First-principles data

## monoclinic WGeSi in C2/m
PET-OMAD-S (machine-learned potential) results
bulk modulus: 199 GPa